DFT results

With PBEsol+SOC, we obtain for tetragonal RuCoCuAl [P4mm] (shear strain of +2.25% between the [001] and [110] directions) a net magnetization of 0.39 μB per atom.
Calculations on BaLaMn2S5 [P4/mmm] (-1.5% biaxial strain in the (001) plane) with vdW-DF-cx yield a net magnetization of 0.90 μB per atom.
With PBEsol, we obtain for SrCa5Ir2O12 [P1] a net magnetization of 0.30 μB per atom.
With PBEsol, we obtain for monoclinic Cr₂Ge₄SeTe₅ [C2/m] a net magnetization of 0.67 μB per atom.
Calculations on monoclinic C₁₄H₂₄N₂NiO₁₅P₄ [C2/c] (pressure: 1.5 GPa) with HSE06 yield a net magnetization of 0.03 μB per atom.
With HISS, we obtain for trigonal MnGa₂S₄ [P-3m1] (remark: not the ground state) a net magnetization of 0.71 μB per atom.
Calculations on Ce2RhCuGe4 [Amm2] with PBEsol yield a net magnetization of 0.04 μB per atom.
With rMS-RPBEl, we obtain for trigonal V₂IrNi₂Si₄ [P3m1] (ε_[0001] = -1%, uniaxial) a net magnetization of 0.19 μB per atom.
With PBEsol, we obtain for tetragonal ZrVMoN₃ [I4mm] (same cell size and shape as ZrTiMoN₃) a net magnetization of 0.04 μB per atom.
With r2SCAN, we obtain for Li4MnNiGe2S8 [Amm2] a net magnetization of 0.44 μB per atom.
With LDA, we obtain for trigonal V₄SeTe₇ [P3m1] (same cell size and shape as Mo₄SeTe₇) a net magnetization of 0.25 μB per atom.
With optPBE-vdW, we obtain for CoPt4Ni2Cu [P4mm] a net magnetization of 0.56 μB per atom.
Calculations on cubic NbCo₂Si [Fm-3m] with LDA yield a net magnetization of 0.33 μB per atom.
With r2SCAN, we obtain for CrPt4 [P-1] (-2.4% biaxial strain in the (100) plane) a net magnetization of 0.00 μB per atom.
Calculations on MgFePd6 [P4/mmm] with LDA yield a net magnetization of 0.49 μB per atom.
With SCAN, we obtain for monoclinic Mn₂P₂O₇ [P2₁/c] a net magnetization of 0.91 μB per atom.
With PBEsol, we obtain for tetragonal Fe₄Ni₅ [I4/m] (pressure: 15 GPa) a net magnetization of 1.43 μB per atom.
Calculations on SbNiF6 [R-3] with TM yield a net magnetization of 0.15 μB per atom.
With LDA, we obtain for Fe5GaAl4 [P4/mmm] a net magnetization of 0.32 μB per atom.
With HSE06, we obtain for tetragonal YCo₂As₂ [I4/mmm] a net magnetization of 0.40 μB per atom.
With HISS, we obtain for tetragonal TbMnSb₂ [P4/nmm] a net magnetization of 1.64 μB per atom.
Calculations on monoclinic MnVCl₄I₂ [C2/m] with rVV10 yield a net magnetization of 0.63 μB per atom.
Calculations on cubic VReFe₄ [F-43m] with rMS-RPBEl (remark: doubtful) yield a net magnetization of 1.03 μB per atom.
Calculations on cubic HfMnCoRh [F-43m] (ε_[001] = +1%, uniaxial) with PBEsol+SOC yield a net magnetization of 1.24 μB per atom.
With PBEsol, we obtain for Co3Ni [I4/mmm] (at 2 GPa) a net magnetization of 1.41 μB per atom.
Calculations on tetragonal TiCo₃ [I4/mmm] with LDA yield a net magnetization of 0.00 μB per atom.
With PBEsol, we obtain for Mn2Co21B6 [Fm-3m] a net magnetization of 0.85 μB per atom.
Calculations on rhombohedral VTe₂ [R3m] (pressure: 0.5 GPa) with r²SCAN+D3(BJ) yield a net magnetization of 0.34 μB per atom.
With HSE06, we obtain for MnB [I41/amd] a net magnetization of 1.37 μB per atom. Experimentally, MnB (Pnma) has a saturation moment per atom of 0.96 μB (extrapolated to 0 K).
Calculations on zircon-type GdVO₄ (ε_[001] = -0.8%, uniaxial) with r2SCAN yield a net magnetization of 1.17 μB per atom.
With optB88-vdW, we obtain for rhombohedral Sc₂NiGaO₆ [R3] a net magnetization of 0.10 μB per atom.
With LDA (VWN), we obtain for MnCoSi [I4mm] a net magnetization of 0.73 μB per atom.